Cd1 O2 Zn1 (P-6m2, no. 187); r2SCAN; volume: 13.5 Å³ per atom
Nb1 S2 (P63/mmc, no. 194), in the unit cell of NbSe2; r²SCAN+D3(BJ); density of states within about 0.2 eV of the Fermi level: 1.033 states/eV per atom; shear modulus (Hill average): 18.29 GPa; Young's modulus (Hill average): 43.65 GPa; elastic constant C11: 136.3 GPa; elastic constant C12: 47.61 GPa; elastic constant C13: -3.83 GPa
Pb2 S6 Sn1 Ti1 (Amm2, no. 38), pressure: 1 GPa; PBEsol; lattice constant a: 8.215 Å; lattice constant b: 7.209 Å; lattice constant c: 8.722 Å; density: 4.973 g/cm³; mean distance to the nearest neighbour: 2.407 Å; shortest distance from Ti to its first shell of neighbours: 2.212 Å
Li2 O6 P1 Ta1 (R-3, no. 148); PET-OMat-S (machine-learned potential); shear modulus (Hill average): 126.1 GPa; Young's modulus (Hill average): 306.9 GPa; elastic constant C11: 334.7 GPa; elastic constant C12: 53.47 GPa; elastic constant C13: 134.0 GPa; elastic constant C33: 325.1 GPa
Mo3 S8 W1 (P-6m2, no. 187); PBE+D3(BJ); calculated smallest direct gap: 1.560 eV
As1 Co1 (P63mc, no. 186); WC; density of states within about 0.2 eV of the Fermi level: 0.877 states/eV per atom; mean Fermi velocity: 2.172 10⁵ m/s; spin polarisation near the Fermi level: -25.89 %; largest spin moment on one atom: 0.343 μB
Ag1 Fe3 (Pm-3m, no. 221); PET-OMat-S (machine-learned potential); volume: 13.4 Å³ per atom
Ti3Pb (P63/mmc); LDA (VWN); density of states within about 0.2 eV of the Fermi level: 1.157 states/eV per atom